B2CLa (space group R-3m), Ta replacing La (3-fold site), 1 out of 6; r2SCAN+D3(BJ)-ATM+SOC (remark: doubtful: it includes the strain energy of another functional's geometry); ΔE_sub 2.21 eV
NaAgCl6 (space group P-1), S substituting for Cl (3-fold site), 1 in 24; PET-OMat-S+D3(BJ) (machine-learned potential); ΔE_sub 2.40 eV
CSV2 (space group R-3m), P replacing S, 1 out of 7; TM (remark: doubtful: it includes the strain energy of another functional's geometry); ΔE_sub 0.69 eV
wurtzite-stannite Cu2HgS4Si, Nb replacing Si, 1 out of 4; r²SCAN; ΔE_sub -0.10 eV
CuInSTe (space group Cc), P substituting for Te, 1 in 8; r2SCAN+SOC (remark: doubtful: it includes the strain energy of another functional's geometry); ΔE_sub 0.67 eV
Co2Cu2In3Sb3 (space group P3m1), Ru replacing Co (next to 1 Cu, 1 In and 6 Sb), 1 out of 6; BLYP (remark: doubtful: it includes the strain energy of another functional's geometry); ΔE_sub -0.28 eV
Al4AsGa4Sb7 (space group Cm), Ge replacing Al (site 4 of 4), 1 out of 12; AM05 (remark: doubtful: it includes the strain energy of another functional's geometry); ΔE_sub 0.85 eV
CsCeCuS3 (space group Cmcm), La substituting for Ce, 1 in 6; GGA-PBEsol; ΔE_sub 0.83 eV